Computed values

[r2SCAN meta-GGA] amorphous InGaZnO4 (cooled at 3 K/ps), O atom (bonded to 3 Ga; 2.74 Å from the defect) at interstitial H (charge +1; as a hydroxyl; nearest metals Ga at 2.3 Å, In at 2.5 Å, In at 2.8 Å, In at 3.1 Å and Zn at 3.2 Å) (remark: such values missed their lab check; a learned potential made the glass): oxygen-17 quadrupolar coupling C_Q = 5.31 MHz, EFG asymmetry parameter η = 0.59